When Sr4CdCuP2As2 [Pm] is calculated with LDA, the heat of formation is -0.8 eV per atom.
When K2MgGeS4 [I-42m] is calculated with r2SCAN+D3(BJ)-ATM (remark: doubtful), the direction-averaged hole mass mh (harmonic mean) is 1.041 m0.